Calculated properties

harmonic transition-state theory on RPBE//rev-vdW-DF2 predicts that the dissociation of adsorbed HCOOH into CHOH* and O* on Ru(0001) carrying 0.6 p-cymene per nm² (1.59 nm² cell, cymene: p-cymene) has a log10(k1/s⁻¹), forward step, T = 200 °C of 4.0, a log10(k1/s⁻¹), forward step, T = 300 °C of 5.4 and a log10(k1/s⁻¹), forward step, T = 400 °C of 6.4.
harmonic transition-state theory on RPBE//rev-vdW-DF2 predicts that the reaction H2* → 2 H* on Mo(321) precovered with 10.8 O per nm² (1.11 nm² cell) has a log10(k1/s⁻¹), forward step, T = 200 °C of 11.3, a log10(k1/s⁻¹), forward step, T = 300 °C of 11.5, a log10(k1/s⁻¹), forward step, T = 400 °C of 11.7 and a common logarithm of the reaction probability per surface collision from the gas phase at 300 °C, layer blocking not included of -2.8.
harmonic transition-state theory on rev-vdW-DF2 gives the dissociation of adsorbed RhF6 into adsorbed RhF5 and F on CH3-precovered Rh(111) (6.0 CH3 per nm²) (supercell area of 1.01 nm²) (remark: this method missed its lab check on clean surfaces' barriers; the search may have missed a lower arrangement of the layer; may be too fast, as any rise to the separated fragments isn't counted) a log10(k1/s⁻¹), forward step, T = 200 °C of 6.3, a log10(k1/s⁻¹), forward step, T = 300 °C of 7.4 and a log10(k1/s⁻¹), forward step, T = 400 °C of 8.2.
harmonic transition-state theory on rev-vdW-DF2 predicts that the reaction IrCp(CO)2* → Ir(CO)2* + (Cp)* on Ir(111) (remark: this method missed its lab check on barriers; an adsorbate's ring lies on the surface, and has nearly left its metal) has a log10(k1/s⁻¹), forward step, T = 200 °C of 9.0, a log10(k1/s⁻¹), forward step, T = 300 °C of 9.7 and a log10(k1/s⁻¹), forward step, T = 400 °C of 10.2.
harmonic transition-state theory on RPBE//rev-vdW-DF2 predicts that the dissociation of adsorbed TaCl5 into adsorbed TaCl4 and Cl on the Ta-covered, Al-terminated Al3Ta(110) surface (17.9 Ta nm⁻²) (supercell area of 1.4 nm²) (remark: an adsorbed state may be short-lived; it may split as it lands; may be too fast, as any rise to the separated fragments isn't counted; further bonds break past the saddle) has a log10(k1/s⁻¹), forward step, T = 200 °C of 12.4, a log10(k1/s⁻¹), forward step, T = 300 °C of 12.4 and a log10(k1/s⁻¹), forward step, T = 400 °C of 12.4.
harmonic transition-state theory on RPBE//rev-vdW-DF2 predicts that the dissociation of adsorbed Hf(NH)Br4 into adsorbed Hf(NH)Br3 and Br on the Hf/N-terminated HfN(100) surface has a log10(k1/s⁻¹), forward step, T = 200 °C of 8.5, a log10(k1/s⁻¹), forward step, T = 300 °C of 9.2, a log10(k1/s⁻¹), forward step, T = 400 °C of 9.7 and a log10 kb (s⁻¹ per site, unit coverages) at 300 °C of 3.6.
harmonic transition-state theory on r2SCAN+rVV10//rev-vdW-DF2 predicts that the dissociation of adsorbed AlH(CH3) into adsorbed AlH and CH3 on the Al-terminated NiAl(100) surface (remark: the same calculation in rev-vdW-DF2 missed its lab check on barriers) has a log10(k1/s⁻¹), forward step, T = 200 °C of 3.7, a log10(k1/s⁻¹), forward step, T = 300 °C of 5.2, a log10(k1/s⁻¹), forward step, T = 400 °C of 6.2 and a log10 kb (s⁻¹ per site, unit coverages) at 300 °C of 3.7.
harmonic transition-state theory on r2SCAN+rVV10//rev-vdW-DF2 predicts that Si3H8* → SiH3SiHSiH3* + H* on Si-precovered Co/Si-terminated CoSi(100) (13.7 Si/nm²) (supercell area of 1.17 nm²) (remark: the same calculation in rev-vdW-DF2 missed its lab check on clean surfaces' barriers; the slab's lower magnetic state isn't used) has a log10(k1/s⁻¹), forward step, T = 200 °C of 8.1, a log10(k1/s⁻¹), forward step, T = 300 °C of 8.8, a log10(k1/s⁻¹), forward step, T = 400 °C of 9.3, a log10 kb (s⁻¹ per site, unit coverages) at 300 °C of -0.7 and a log10 of the reaction probability per incident gas molecule at 300 °C of -3.2.
harmonic transition-state theory on rev-vdW-DF2 predicts that the elementary step SiH4* → SiH3* + H* on RuSi(110) (CsCl structure, Ru/Si termination) precovered with 13.4 O nm⁻² (supercell area of 0.97 nm²) (remark: this method missed its lab check on clean surfaces' barriers; the surface itself rearranges; the layer rearranges into a lower form than its reference; it may split as it lands; the layer has a lower arrangement that the search missed; counts from the reactant's rearranged layer; the top may be too high, as its layer is in a higher form than the reactant's; may include a further rebuilding of the surface; DFT didn't follow the whole path; an earlier saddle may be higher) has a log10(k1/s⁻¹), forward step, T = 200 °C of 5.0, a log10(k1/s⁻¹), forward step, T = 300 °C of 6.0 and a log10(k1/s⁻¹), forward step, T = 400 °C of 6.6.
harmonic transition-state theory on RPBE//rev-vdW-DF2 predicts that the reaction Cu(CF3C(O)CC(CF3)O)(cod)* → Cu(cod)* + CF3C(O)CC(CF3)O* on Al/Cu-terminated θ-CuAl2(101) (cod: 1,5-cyclooctadiene) (remark: the saddle has no imaginary mode on a rigid slab) has a log10(k1/s⁻¹), forward step, T = 200 °C of 11.2, a log10(k1/s⁻¹), forward step, T = 300 °C of 11.5, a log10(k1/s⁻¹), forward step, T = 400 °C of 11.6 and a log10 kb (s⁻¹ per site, unit coverages) at 300 °C of 7.3.